Computed values

hydroxylated α-cristobalite SiO2(101) (4.9 OH/nm², single silanols), etch step (*O)3Si(NH2) + HCl(g) → (*O)3SiCl + NH3(g) (HCl replacing NH2), in-plane cell area of 1.63 nm²
functional: r²SCAN+rVV10
remark: not checked against measurements; a lower adsorbed state, with the proton already passed, may exist
energy change on adsorption of the intact reactant (negative if bound): -0.50 eV

a free-standing (010) film of 6 cation layers cut from polar orthorhombic (Pca21) HfO2, polar axis c, in-plane lattice relaxed, with areas as cut, bare
functional: r²SCAN+rVV10
remark: this method missed its lab check
interlayer relaxation between cation layers 1 and 2 relative to the bulk (numbered from the surface, averaged over both faces): -3.5 %
interlayer relaxation between cation layers 2 and 3 relative to the bulk (numbered from the surface, averaged over both faces): 0.2 %
interlayer relaxation between cation layers 3 and 4 relative to the bulk (numbered from the surface, averaged over both faces): -0.7 %

monocation [Au(CH4N2S)(H2O)]⁺ in water solution, linear, singlet, ligand bound by 1 S; ligand, in any protonation state: thiourea
functional: B3LYP-D4/C-PCM with no outer waters
Au–S(ligand) distance: 2.279 angstrom
Au–Ow bond distance: 2.132 angstrom

gaseous SiF3(OiPr), name: trifluoro(isopropoxy)silane
functional: ωB97X-D3(BJ)
Hirshfeld charge on Si: 0.63 e
net charge on each F atom from Hirshfeld population analysis: -0.18 e
Hirshfeld charge q(OiPr): -0.07 e

gas-phase dissociation Al(O)Me → AlMe + O
functional: r²SCAN-D4//ωB97X-D3(BJ)
remark: not checked against measurements
BDE at 0 K: 5.43 eV

gaseous ZrCl4(OMe2)
functional: PBE0-D3(BJ)
magnitude of the dipole moment: 5.51 D
highest occupied molecular orbital eigenvalue, ε_HOMO: -8.83 eV
calculated ε_LUMO − ε_HOMO: 6.48 eV
zero-point vibrational correction: 229.6 kJ/mol
molar entropy under standard conditions of pressure, 298 K: 479 J/(mol K)
harmonic wavenumber of the most intense infrared absorption: 402 1/cm

the reaction MoH2Cp2* → MoH2(cyclo[CCHCHCHCH])(Cp)* + H* on Mo(110) precovered with 11.4 NH per nm², 1.75 nm² cell
functional: harmonic transition-state theory on RPBE//rev-vdW-DF2
remark: the layer rearranges into a higher form than its reference, and a lower one may exist; the barrier may be too low, as DFT didn't follow the whole path; may be too fast, as any rise to the separated fragments isn't counted
decadic logarithm of the reactive sticking coefficient at 300 °C in the absence of blocking by the layer: -31.8

transition state of the gas-phase protolysis Ni(CH2CHCH2)Cp + HCl → NiCpCl + CH3CHCH2, on the S = 1 surface
functional: ωB97X-D3(BJ)
breaking nickel–carbon bond distance: 1.97 angstrom
Mayer bond order for the Ni-C bond being cleaved: 1.09
breaking hydrogen–chlorine bond distance: 1.30 angstrom
Mayer bond order for the H-Cl bond being cleaved: 0.90
length of the developing nickel–chlorine bond: 3.53 angstrom
Mayer bond order (MBO) of the Ni–Cl bond being formed: 0.05